{"formula": "(111)-oriented Al2NZr3 surface", "sg": "#213", "xc": "r2SCAN", "γ_surf [J/m2]": 1.87}